First-principles data

rhombohedral lanthanum gallium oxide (space group R-3c), substitutional europium on the lanthanum site, with 12.5% europium by v2-sregTM -> theoretical widest band gap in the vicinity of the Fermi level 3.918 eV, theoretical E_gap (HOMO-LUMO) 0.000 eV; vs expt.: undoped LaGaO3 (orthorhombic perovskite, Pnma): band gap = 4.4 eV